gaseous WO2(NMe2)2 (name: bis(dimethylamido)dioxotungsten) was studied in r2SCAN-D4//ωB97X-D3(BJ) (remark: not checked against measurements), where its vertical ionization energy equals 7.95 eV, its adiabatic ionization energy equals 7.85 eV, its adiabatic electron affinity equals 0.38 eV and its anion vertical detachment energy equals 1.40 eV.

Within r2SCAN+rVV10, N2H4 adsorbed on Si0.5Ge0.5(100), with OH on each dimer's Si and H on its Ge, on alternate sides of the row (coverage 0.82 per nm², intact) (remark: not checked against measurements; one random arrangement of the alloy) is found to have an adsorption energy (negative if bound) of -0.81 eV.

Within transition-state theory on rev-vdW-DF2//r2SCAN+rVV10, bis(tert-butylimido)bis(dimethylamido)molybdenum adsorbed on a full inhibitor layer of bis(dimethylamino)dimethylsilane (bound by SiMe2(NMe2)2 + H* → SiC4H12N* + C2H7N; 1.8 per nm²), less one molecule per cell, on non-crystalline Al₂O₃ with 7.2 surface OH groups per square nanometer (supercell area of 1.11 nm²) (remark: not checked against measurements; crowded by its periodic images; it binds more strongly between the inhibitors; one patch of a glass that a learned potential made; rates may be too high at low temperature; the slab has a lower form; with estimated vibrations) is found to have a Arrhenius activation energy of molecular desorption (250 °C) of 0.99 eV, a log10 of the rate constant of molecular desorption in s⁻¹ (150 °C) of 7.9, a log10 of the rate constant of molecular desorption in s⁻¹ (250 °C) of 10.2 and a log10 of the rate constant of molecular desorption in s⁻¹ (350 °C) of 11.7.

the Si adatom on RuSi(211) (CsCl-type, Ru/Si-terminated) (ideal, unreconstructed surface) was studied in RPBE (remark: the same calculation in r2SCAN missed its lab check on pure metals' adatoms; this ideal face wouldn't be stable in equilibrium), where its migration barrier (along [01-1]) equals 1.25 eV and its migration barrier (across [01-1]) equals 1.02 eV.

gaseous Ga(OAc)⁺ (doublet, cation of: (acetato)gallium) was studied in ωB97X-D3(BJ), where its zero-point energy equals 1.397 eV, its lowest harmonic wavenumber equals 54 cm-1 and its highest harmonic wavenumber equals 3215 cm-1.

The reaction O-H* + HfCl4 → O-HfCl3* + HCl at a full inhibitor layer of butylphosphonic acid (bound by BuPO3H2 + OH* → PC4H10O3* + H2O; 3.4 per nm²), less one molecule per cell, on non-crystalline TiO₂ with 4.1 surface OH groups per square nanometer (cell footprint 1.46 nm², gas pressure set to 10 Pa) was studied in transition-state theory on ωB97M-V//r2SCAN+rVV10 (remark: not checked against measurements; from a constrained structure, not a true saddle; one patch of a glass that a learned potential made; the products lie above the transition state; the reference layer relaxed to a lower form; with estimated vibrations), where its log10 of the net rate per site in s⁻¹, ignoring competing reactions (150 °C) equals -15.9, its log10 of the net rate per site in s⁻¹, ignoring competing reactions (250 °C) equals -10.0 and its log10 of the net rate per site in s⁻¹, ignoring competing reactions (350 °C) equals -7.3.

Within HSE06, a native O interstitial in β-Ga₂O₃ (space group C2/m, monoclinic) (charge -1, spin 1/2, about Ci symmetry, nucleus: O with 3 Ga at 1.87 to 1.93 Å and 1 O at 2.13 Å, 2.13 Å from the atom with the most spin, mean of 2 alike) (remark: this charge is never the stable one) is found to have a net p spin on the atom (in its PAW sphere) of 0.147 electrons.

Within r2SCAN+rVV10, a full inhibitor layer of phenylphosphonic acid (bound by PhPO3H2 + OH* → PC6H5O3* + H* + H2O) on non-crystalline HfO₂ with 6.7 surface OH groups per square nanometer (1.19 nm² supercell, coverage of 3.3 molecules/nm²) (remark: one patch of a glass that a learned potential made; the first product reacted further) is found to have a highest occupied level of the slab (relative to vacuum) of -5.53 eV and a lowest unoccupied level of the slab (relative to vacuum) of -1.44 eV.